1. tetragonal SrTiO3 (I4/mcm), Re on Ti's site, charge +1, spin 1, about C1 symmetry, nucleus: O with 2 Ti at 1.88 to 2.03 Å and 2 Sr at 2.74 Å, 4.37 Å from the atom with the most spin, mean of 2 alike: PBEsol on HSE06 geometries (remark: some of the distortion may be the host's own) ¹⁷O isotropic hyperfine coupling constant -0.38 MHz, axial component of the ¹⁷O hyperfine tensor, (A∥ − A_iso)/2 -0.77 MHz, ¹⁷O quadrupole coupling constant -0.43 MHz, Voronoi atomic spin population ρ 0.010 electrons